First-principles data

C3H8CoN2O6 (P212121) was studied in r2SCAN+U+rVV10, where its nearest-neighbour bond length d(N–H) equals 1.02 Å, its nearest-neighbour bond length d(H–C) equals 1.10 Å, its nearest-neighbour bond length d(C–O) equals 1.25 Å and its nearest-neighbour bond length d(Co–O) equals 2.06 Å.